{"formula": "Mo4S2Se3Te3", "sg": "P3m1", "case": "neutral Te vacancy defect (site 1 of 3), relative to the pure elements, supercell of 36 atoms", "xc": "PET-OMAD-S (machine-learned potential)", "remark": "doubtful: it includes the strain energy of another functional's geometry", "formation energy [eV]": 2.3}